First-principles data

According to r2SCAN+rVV10, Cs$_{2}$LiVS$_{4}$ [#70] has a mean electron effective mass of 1.90 electron masses.

According to r2SCAN+rVV10, MgCl$_{2}$·10H$_{2}$O [#12] has a volume of 8 Å³ per atom.

At the r2SCAN level, HfZrNiP [P21/m] shows a mean interband ε2 from 800 to 2500 nm of 33.

According to HSE06, PtC$_{2}$N$_{2}$H$_{8}$Cl$_{2}$ [#2] has a calculated least direct gap of 3.31 eV, a calculated band gap with spin-orbit coupling of 3.22 eV and a calculated least direct gap with spin-orbit coupling of 3.23 eV.